Mo(110) surface with a 1/2 ML (2×1) oxygen overlayer in threefold sites, surface Mo atom (bonded to O and 10 Mo, and to N of the adsorbate; 1.1 Å below the adsorbate-free surface's top heavy atom; one of 2 alike) beside reacted Zr(NEtMe)4 (split into C9H24N3Zr (on Mo and O) and C3H8N (on Mo)), coverage 0.55 per nm² by r2SCAN ΔSCF on r2SCAN+rVV10 geometries (remark: its lab check passed, but had no case like this; other products may be lower) -> BE(Mo 3d5/2) relative to the Fermi edge with single-line experimental calibration 227.98 eV, Mo 3d5/2 core-level shift with respect to the substrate line 0.09 eV, initial-state term of ΔE_B(Mo 3d5/2) relative to the substrate line 0.19 eV, screening component of the substrate-referenced molybdenum 3d5/2 binding-energy shift -0.10 eV
adsorbate-free Rh (111) facet, Mo atom (in Cl2MoO; bonded to O and 2 Cl, and to 2 Rh of the surface) of reacted MoOCl4 (split into Cl2MoO (on Rh) and 2 × Cl (on Rh)), coverage 1.01 per nm² by RPBE ΔSCF on r2SCAN+rVV10 geometries (remark: its lab check passed, but had no case like this; its calibration, in a metal, may not carry over; other products may be lower; less sure for a transition metal in a compound) -> BE(Mo 3d5/2) relative to the Fermi edge with single-line experimental calibration 229.18 eV
SiO2 (amorphous, 4.1 surface OH per nm²), Mo atom (in Cl2Mo; bonded to 2 Cl, and to 3 O of the surface) of the adsorbed product of the step O-H* + (O)2MoCl3* → (O)3MoCl2* + HCl (earlier: MoCl5 binds at O-H and loses Cl as HCl, then the grafted group loses Cl as HCl to another O-H), coverage 0.69 per nm² by HSE06 ΔSCF on r2SCAN+rVV10 geometries (remark: its lab check passed, but had no case like this; one small patch, and a learned potential made the glass; the surface is metastable, as it has a lower form; its calibration, in a metal, may not carry over; the product may have lower forms; about the mean of a spin-split line; functionals disagree widely; less sure for a transition metal in a compound) -> Mo 3d5/2 core ionization energy (relative to the vacuum level of the surface with no adsorbate, calibrated using one experimental peak) 239.22 eV